4H-SiC (space group P63mc), Mo on Si's site, 4H polytype, charge +1, spin 1/2, on the quasi-cubic site of Si, about Cs symmetry, nucleus: Mo with 4 C at 1.97 to 2.01 Å, part of the defect and with the most spin by PBEsol on HSE06 geometries (remark: transition-metal guests' couplings missed their lab check; a mean over unlike nuclei or directions; the orbital term is left out, and may be large) -> isotropic ⁹⁵Mo hyperfine coupling a 37.7 MHz, axial ⁹⁵Mo hyperfine coupling b (A∥ = a + 2b) 23.7 MHz
bixbyite In₂O₃ (space group Ia3̄, no. 206), (Ga_{In}–Mo_{In}) defect complex, charge +2, spin 1/2, on the In site with 6 O at a mean 2.19 Å and the In site with 6 O at a mean 2.19 Å, about C1 symmetry, nucleus: Mo with 6 O at 1.82 to 2.21 Å, part of the defect and with the most spin by PBEsol on HSE06 geometries (remark: transition-metal guests' couplings missed their lab check; the orbital term is left out, and may be large) -> isotropic ⁹⁵Mo hyperfine coupling a 48.5 MHz, axial ⁹⁵Mo hyperfine coupling b (A∥ = a + 2b) 26.6 MHz